First-principles data

According to ωB97M-V/SMD//B3LYP-D4, the intermediate in the aqueous oxidation of the Si-Si bond of SiH3-SiH3 (a cluster model of silicon) by HO2⁻ (6 further explicit waters, etchant at 1 mol/L, multistep oxidation; at this point: with the bond whole) has a Wiberg bond order (WBO) of the silicon–silicon bond to the leaving group of 0.97, an IAO charge on the central Si atom of 0.33 e and a leaving Si atom charge (IAO) of 0.51 e.
At the HSE06 on r2SCAN geometries level, an O atom (bonded to 4 In; 2.97 Å from the defect) at interstitial H (charge -1; as H on metal; nearest metals In at 1.8 Å, In at 1.9 Å, Zn at 2.6 Å, In at 3.2 Å and Zn at 3.5 Å) in amorphous In-Zn oxide (In:Zn = 2:1) (remark: such values missed their lab check; a learned potential made the glass; usually not the lowest form at this charge) shows a ¹⁷O quadrupolar coupling constant C_Q of 1.38 MHz.
According to LDA + Kubo-Greenwood on PBEsol geometries, randomly placed Hf atoms on Si sites in NiSi (Pnma) (3.1 per 100 lattice sites, or 6% of the Si sites, atoms at rest, averaged over directions) (remark: many defects may have changed form on relaxing) has a residual resistivity ρ0 of 63.8 μΩ-cm and a residual electrical resistivity normalized by defect concentration of 20 μΩ cm per % of sites.
At the r2SCAN level, the N(O)–Ag(Zn) pair in B4 ZnO (ground-state configuration in each charge state) (remark: not checked against measurements) shows a minimum eigenvalue of the elastic dipole tensor P(q = +2), electron chemical potential at the VBM (positive for a defect that expands the host) of 17.5 eV, an intermediate principal component of the defect elastic dipole in charge state +2, Fermi energy at the valence-band maximum, positive for a defect that expands the host of 21.9 eV and a most positive principal value of the elastic dipole tensor for charge state +2, Fermi level pinned at the VBM (positive for an expansive defect) of 23.8 eV.